Computed values

When an F atom (bonded to 2 Hf of the surface; F-surface Hf 2.08 to 2.16 Å) of reacted hexafluorobutadiene (split into C4F4 (on Hf and O) and 2 × F (on Hf)) on clean m-HfO2(001) (coverage 0.95 per nm²) is calculated with PBEsol ΔSCF on r2SCAN+rVV10 geometries (remark: its lab check passed, but had no case like this; the surface is metastable, as it has a lower form; other products may be lower), the F 1s BE (vs. E_vac of the adsorbate-free surface, one-point calibration to experiment) is 690.27 eV.